crystal & case & theory & remark & result & observed \\
\hline
Immm Sr2PdO3(001) on R-3m Ba2NF(0001) & - & r²SCAN+rVV10 with HSE06 band edges & - & valence offset (film less substrate) -1.03 eV; conduction offset (film less substrate) -0.84 eV & - \\
TiN(001)/InP(001) interface with Mg substituted for In & 0.72×10¹⁴/cm² & DFT (r2SCAN) & a nearly equal site gives another shift; the Fermi level reaches a band edge; an idealized interface; this method failed its lab check on Si and Ge & shift of the electron barrier (doped less clean) 0.40 eV & - \\
ZnSnO3(11-20) on an AlP(110) substrate & - & r²SCAN+rVV10 & - & work of separation 2.19 J/m²; shortest distance across 1.67 Å; interface dipole 0.46 eV & - \\
InP(110) covered by Ir & - & DFT (r2SCAN) & - & interface energy 0.79 J/m² & - \\
CdTe(110) on a Sr2ZnN2(001) substrate & - & r²SCAN+rVV10 & - & work of separation 0.49 J/m²; shortest distance across 2.16 Å; interface dipole 1.95 eV & - \\
P42/mnm SnO2(100) on Pnma YScO3(001) & - & r²SCAN+rVV10 with HSE06 band edges & - & valence offset (film less substrate) 0.14 eV; conduction offset (film less substrate) -3.31 eV & - \\
TiW(110) [bcc (110)] on a Ba3V2O8(01-12) substrate & - & r²SCAN+rVV10 & - & shortest distance across 1.89 Å; interface dipole 2.50 eV & - \\
GaN with an a-Hf0.9Si0.1O2 overlayer & - & DFT (r2SCAN) & a learned potential made the glass & insulator density 8.129 g/cm³; insulator's optical permittivity 3.819 & - \\
P21/c Pd7Se2(10-1) on P42/nmc ZrO2(100) & - & r²SCAN+rVV10 with HSE06 band edges & this method failed a lab check: a barrier's change between two metals on one substrate & electron barrier 2.38 eV; hole barrier 3.31 eV & - \\
LiGa(100) on a CaSc2O4(001) substrate & - & r²SCAN+rVV10 & this method failed a lab check: work of separation & work of separation 1.10 J/m² & - \\
AlAs(110) deposited on ZnSe(110) & - & r²SCAN+rVV10 with HSE06 band edges & - & valence offset (film less substrate) 0.57 eV & the interface of AlAs with ZnSe: valence band offset = 0.2 eV (in size, (001) face, Se-rich interface) \\
rhombohedral InSe(0001) deposited on zinc-blende BN(110) & - & r²SCAN+rVV10 with HSE06 band edges & - & valence offset (film less substrate) 2.07 eV; conduction offset (film less substrate) -2.60 eV & - \\